C16H16BrNO (P21, monoclinic) | r2SCAN+rVV10 | m_e*[100]: 0.93 m0 | electron effective mass m_e* along the b direction: 13 m0
Li-Hg-In compound Li2Hg2In (P4/mbm, tetragonal) | r2SCAN | 5d-projected local density of states at the Fermi level per eV per mercury atom: 0.012 | 5s-projected local density of states at the Fermi level per eV per indium atom: 0.10 | 5p-projected local density of states at the Fermi level per eV per indium atom: 0.51
potassium magnesium hydride (K3MgH5) (I4/mcm, tetragonal) | r2SCAN | enthalpy of formation: -0.30 eV/atom
BaAl2Si2O8 (C2/c) | r2SCAN | energy offset between the first and second valence bands: 0.00 eV